Computed values

At the DFT (r2SCAN) level, Cu4MnSe4 [I-42m] shows a net magnetic moment μ of 0.35 Bohr magnetons per atom.